Cd3S2Te [Fdd2], I_S defect (site 3 of 3), site fraction 1/8 by DFT (LDA) (remark: doubtful: it includes the strain energy of another functional's geometry) -> substitution energy E_sub 1.0 eV
HfCo4As2 [P4_2/mnm], (100) facet, 10.4 Å thick film by DFT-HSE06 -> calculated E_gap 0.0 eV
CuC2N3 [Cmcm] by HSE06+D3(BJ) -> calculated widest gap in the density of states around EF 3.452 eV, calculated gap between the highest occupied and lowest unoccupied levels 3.452 eV
Ti4AuC2As [P-6m2] by PET-OMat-S (machine-learned potential) -> Hill shear modulus 69.05 GPa, Young's modulus (Voigt–Reuss–Hill average) 180.7 GPa, C11 236.9 GPa, C12 102.7 GPa, C13 118.9 GPa, C33 268.0 GPa
Ni2Cu3Al3 [P-62m], Va_Cu^{×} defect, vs. pure elements, 24 atoms/cell by MS-PBEl (remark: doubtful: it includes the strain energy of another functional's geometry) -> E_form 1.1 eV
Mg3La2Co2 [C2/m], (100) facet, 9.9 Å thick film by DFT-r2SCAN -> electron work function 3.0 eV
HfWSi2C4 [P3m1] by DFT-r2SCAN -> near-Fermi-level density of states (DOS, window half-width ≈ 0.2 eV) 0.300 states/eV per atom
MgPb2Sn2S5 [R3m], (11-20) facet, 8.0 Å thick film by mBEEF (remark: doubtful: it includes the strain energy of another functional's geometry) -> surface energy 0.1 J/m2
CsPbTlBr6 [P312], (11-20) facet, 11.3 Å thick film by DFT-HSE06 -> calculated E_gap 2.6 eV
TlCl [Fm-3m] by PET-MAD-S 1.6 (machine-learned potential) -> heat of formation -1.2 eV per atom; vs lab value: TlCl (Pm-3m): formation enthalpy -204.1 kJ/mol, or -1.058 eV/atom (298 K)
Co4GaSe8 [I-4m2], Te_Se defect (4-fold site), site fraction 1/16 by DFT-HSE06 -> substitution energy E_sub 0.6 eV
WCo7Rh [Imm2] by MACE-MPA-0 (machine-learned potential) -> atomic volume 12 Å3/atom
NaRuF6 [C2] by DFT-r2SCAN -> net magnetic moment μ 0.4 μ_B/atom
VNbO4 [P-42_1m], (100) facet, 9.4 Å thick film by DFT-r2SCAN -> nearest-neighbor distance averaged over all atoms 1.902 Å, film thickness measured between the outermost atomic centers 9.125 Å, shortest interatomic distance 1.852 Å
ordered Sn0.25Ge0.75 [R-3m], Al_Ge defect (site 3 of 3), 16.7% Al substitution by OFR2 -> near-Fermi-level density of states (DOS, window half-width ≈ 0.4 eV) 0.212 states/eV per atom
CoGe [Pnma], (100) surface, 5.4 Å film by DFT-r2SCAN -> nearest-neighbor distance averaged over all atoms 2.440 Å, film thickness measured between the outermost atomic centers 4.854 Å, shortest interatomic distance 2.403 Å
Ag3AsO4 [R3c], Au_Ag defect, site fraction 1/12 by DFT-PBEsol (remark: doubtful: the result may have an error that comes from the set-up or the analysis) -> avg. dopant–NN distance (4 neighbors) 2.469 Å
Fe4PtPd [F-43m] by DFT-PBEsol -> unit cell dimension a 6.654 Å
1T-TiS2 [P-3m1], Ce_Ti defect, site fraction 1/9 by MS1 (remark: doubtful: it includes the strain energy of another functional's geometry) -> substitution energy E_sub -0.3 eV
K2NaZnF6 [I4/m], Cd_Zn defect, site fraction 1/4 by DFT (LDA) (remark: doubtful: it includes the strain energy of another functional's geometry) -> substitution energy E_sub 1.5 eV
Pd2AuSe3 [P-3m1], Cu substituting for Au, 1 in 6 by r2SCAN+SOC (remark: doubtful: it includes the strain energy of another functional's geometry) -> substitution energy E_sub 0.2 eV
VMn2Al5 [I4/mmm] by DFT-r2SCAN (remark: doubtful) -> unit cell dimension a 3.847 Å, lattice parameter c 15.17 Å
Ta9Zn2Pd25 [C2], far configuration by r2SCAN+SOC -> near-Fermi-level density of states (DOS, window half-width ≈ 0.4 eV) 0.419 states/eV per atom
CsRbIrClBr5 [Imm2] by DFT (LDA) (remark: doubtful: the smearing may have much effect on the result) -> net magnetic moment μ 0.0 μ_B/atom
tetragonal PdO, F_i^{×} defect, O-rich case, periodic cell with 32 atoms by SevenNet-l3i5 (machine-learned potential) -> E_form -0.3 eV
Pd2NiGe4 [R-3m], (11-20) surface, 3.9 Å film by DFT-HSE06 -> calculated E_gap 0.0 eV
Hf2C [P-3m1] by DFT-PBEsol -> atomic volume 16 Å3/atom
BaPdCl4 [Pbcn], Sb_Pd defect, site fraction 1/4 by r2SCAN+D3(BJ)-ATM -> substitution energy E_sub 0.0 eV
T-YNbO4, (101) facet, 9.3 Å thick film by DFT-HSE06 -> conduction band minimum below the vacuum level 1.2 eV
YFe4Si2 [P42/mnm], (100) surface, 3.5 Å film by DFT-HSE06 -> near-Fermi-level density of states (DOS, window half-width ≈ 0.2 eV) 0.384 states/eV per atom, max. atomic spin moment ms 3.064 μ_B
BaSi4O9 [P-6c2], In substituting for Si (6-fold site), 1 in 8 by DFT-PBEsol -> reflectivity at 589 nm 5.442 %, real refractive index (589 nm) 1.604, optical constant k at λ = 589 nm 0.066, real refractive index (193 nm) 2.040, optical constant k at λ = 193 nm 0.195
W2MoSe3STe2 [Cm] by DFT (LDA) (remark: doubtful: it includes the strain energy of another functional's geometry) -> heat of formation -0.5 eV per atom